Calculated properties

* α-cristobalite SiO2(101) with 4.9 single silanols per nm², O atom (in C3H9O4Si; bonded to O and C; accepting an H bond from O) of the adsorbed product of the step O-SiMe2(OMe)* + O3 → O-SiMe(OMe)(OOOMe)* (earlier: SiMe2(OMe)2 binds at O-H and loses OMe as MeOH), coverage 0.61 per nm²: PBEsol ΔSCF on r2SCAN+rVV10 geometries (remark: its lab check passed, but had no case like this; the product may have lower forms) core-level O 1s binding energy (from the vacuum level of the adsorbate-free surface, calibrated to one measured line) 539.94 eV, core-level O 1s binding-energy shift (relative to the substrate's own line) 2.00 eV
* (001)-oriented monoclinic ZrO2 after surface hydroxylation (7.5 × 10¹⁴ OH/cm² in bridging sites), surface O atom (bonded to 2 Zr, and to Ta of the adsorbate; level with the adsorbate-free surface's top heavy atom; one of 2 alike) beside the adsorbed product of the step O-H* + Ta(NMe2)5 → O-Ta(NMe2)4* + HNMe2, adsorbed at a surface density of 0.93 × 10¹⁴ per cm²: PBEsol ΔSCF on r2SCAN+rVV10 geometries (remark: its lab check passed, but had no case like this; the product may have lower forms) core-level O 1s binding energy (from the vacuum level of the adsorbate-free surface, calibrated to one measured line) 534.86 eV, core-level O 1s binding-energy shift (relative to the substrate's own line) -0.27 eV
* fluorinated m-HfO2(-111) slab with 18.3 F atoms per nm² of surface, O atom (bonded to C and Al, and to Hf of the surface) of intact adsorbed AlMe2(OiPr), adsorbed at a surface density of 0.76 × 10¹⁴ per cm²: HSE06 ΔSCF on r2SCAN+rVV10 geometries (remark: its lab check passed, but had no case like this; the surface is metastable, as it has a lower form; a bond of the surface opens) core-level O 1s binding energy (from the vacuum level of the adsorbate-free surface, calibrated to one measured line) 539.32 eV, core-level O 1s binding-energy shift (relative to the substrate's own line) 1.37 eV
* hydroxylated α-Al2O3(0001) surface with 15.3 bridging OH groups per nm², O atom (in Cl3HOW; bonded to H and W; accepting an H bond from O) of the adsorbed product of the step O-WCl4* + H2O → O-WCl3(OH)* + HCl (earlier: WCl5 binds at O-H and loses Cl as HCl), adsorbed at a surface density of 0.73 × 10¹⁴ per cm²: HSE06 ΔSCF on r2SCAN+rVV10 geometries (remark: its lab check passed, but had no case like this; the product may have lower forms) core-level O 1s binding energy (from the vacuum level of the adsorbate-free surface, calibrated to one measured line) 535.52 eV, core-level O 1s binding-energy shift (relative to the substrate's own line) 1.36 eV
* hydroxylated (0001) surface of hexagonal La2O3 with 10.0 OH groups per nm², surface O atom (bonded to H and 2 La; 0.1 Å above the adsorbate-free surface's top heavy atom) beside reacted HCOOH (split into CHO2 (on La) and H (on O)), adsorbed at a surface density of 0.83 × 10¹⁴ per cm²: r2SCAN ΔSCF on r2SCAN+rVV10 geometries (remark: its lab check passed, but had no case like this; one of several forms of this termination; the surface is metastable, as it has a lower form; other products may be lower; a little less sure, as it converged slowly) core-level O 1s binding energy (from the vacuum level of the adsorbate-free surface, calibrated to one measured line) 534.08 eV
* bare (10-10) facet of hexagonal wurtzite ZnO, surface O atom (bonded to H and 3 Zn; level with the adsorbate-free surface's top heavy atom) beside reacted HF (split into F (on Zn) and H (on O)), adsorbed at a surface density of 0.75 × 10¹⁴ per cm²: PBEsol ΔSCF on r2SCAN+rVV10 geometries (remark: its lab check passed, but had no case like this; other products may be lower) core-level O 1s binding energy (from the vacuum level of the adsorbate-free surface, calibrated to one measured line) 537.58 eV, core-level O 1s binding-energy shift (relative to the substrate's own line) 1.96 eV
* Si(111) surface with each outermost Si atom capped by one Cl atom, O atom (in O2Ru; bonded to Ru, and to Si of the surface) of reacted RuO4 (split into ClO2Ru (with Cl from the slab, on Si) and 2 × O (on Si)), adsorbed at a surface density of 0.87 × 10¹⁴ per cm²: r2SCAN ΔSCF on r2SCAN+rVV10 geometries (remark: its lab check passed, but had no case like this; other products may be lower; less sure, as electrons probably drifted into a level that the hole pulls down) core-level O 1s binding energy (from the vacuum level of the adsorbate-free surface, calibrated to one measured line) 536.60 eV
* GaN(0001), with NH2 on three in four of the top Ga atoms and NH3 on the rest, O atom (in C2H3O2, which has no bond to the surface; bonded to C; accepting 2 H bonds from N; one of 2 alike) of reacted acetic acid (split into C2H3O2 (with no bond to the surface) and H (on N)), coverage 0.95 per nm²: HSE06 ΔSCF on r2SCAN+rVV10 geometries (remark: its lab check passed, but had no case like this; the slab has an unscreened polarization field; the slab's own field lowers the top's lines by roughly 0.2 eV against the substrate's; other products may be lower) core-level O 1s binding energy (from the vacuum level of the adsorbate-free surface, calibrated to one measured line) 534.68 eV